{"formula": "freestanding Hf0.5Zr0.5O2 membrane with (110) faces and 8 cation layers, derived from the polar oIII polymorph (Pca2_1)", "case": "polar axis c, Hf and Zr in alternate planes, in-plane lattice relaxed, with areas as cut, bare", "xc": "r2SCAN on r2SCAN+rVV10 geometries", "remark": "not checked against measurements", "surface energy (mean of both faces) [J/m2]": 1.7, "energy relative to the bulk monoclinic (P21/c) phase [meV per cation]": 543.4, "energy of the crystal that it was cut from relative to the bulk monoclinic (P21/c) phase [meV per cation]": 55.3, "magnitude of the difference between its faces' vacuum levels [eV]": 0.00}
{"formula": "a free-standing (110) film of 10 cation layers cut from polar orthorhombic (Pca21) ZrO2", "case": "polar axis c, bare", "xc": "r2SCAN+rVV10", "remark": "not checked against measurements", "surface energy (mean of both faces) [J/m2]": 1.9, "energy relative to the bulk monoclinic (P21/c) phase [meV per cation]": 472.8, "energy of the crystal that it was cut from relative to the bulk monoclinic (P21/c) phase [meV per cation]": 34.8, "magnitude of the difference between its faces' vacuum levels [eV]": 0.00}
{"formula": "freestanding polar orthorhombic (Pmn2_1) HfO2 (010) slab with 8 cation layers", "case": "indexed with a = 3.4 Å, b = 5.1 Å, c = 3.8 Å, no adsorbates", "xc": "r2SCAN on r2SCAN+rVV10 geometries", "remark": "not checked against measurements; it may have no barrier to the lower form; only metastable", "surface energy (mean of both faces) [J/m2]": 1.0, "energy relative to the bulk monoclinic (P21/c) phase [meV per cation]": 323.6, "magnitude of the difference between its faces' vacuum levels [eV]": 0.01}
{"formula": "free-standing α-PbO2-type (Pbcn) TiO2(100) slab with 6 cation layers", "case": "indexed with a = 4.5 Å, b = 5.5 Å, c = 4.9 Å, no adsorbates", "xc": "r2SCAN+rVV10", "remark": "not checked against measurements", "surface energy (mean of both faces) [J/m2]": 1.7, "magnitude of the difference between its faces' vacuum levels [eV]": 0.00}